Calculated properties

[HSE06] monoclinic InGaZnO4 (P2/m, monoclinic), magnesium–vacancy defect pair (Mg_Zn–V_In), an ordered alloy (remark: the host may rearrange around Mg_Zn–v_In(0); Mg_Zn–v_In can rearrange into a lower defect; the host may rearrange around v_In(0)): E_bind ((Mg_Zn–V_In)× from Mg_Zn× + V_In×, positive if bound) = -0.25 eV